Calculated properties

ωB97X-D3(BJ) run on gas-phase proton-transfer reaction TiH3I + H2 → TiH4 + HI finished: Ti-I distance (reacting bond in the first reactant) = 2.51 Å, Ti-I Mayer bond order (reacting bond in the first reactant) = 1.20, Hirshfeld charge on the Ti in the first reactant = 0.46 e, H-H distance (reacting bond in the second reactant) = 0.76 Å, H-H Mayer bond order (reacting bond in the second reactant) = 1.00
ωB97X-D3(BJ) run on ligand redistribution Ti(CH3)2I2(g) + Al(CH3)3(g) → Ti(CH3)3I(g) + Al(CH3)2I(g) finished: Ti-I distance (reacting bond in the first reactant) = 2.53 Å, Ti-I Mayer bond order (reacting bond in the first reactant) = 1.17, Hirshfeld charge on the Ti in the first reactant = 0.37 e, Al-C distance (reacting bond in the second reactant) = 1.96 Å, Al-C Mayer bond order (reacting bond in the second reactant) = 1.05, Hirshfeld charge on the Al in the second reactant = 0.59 e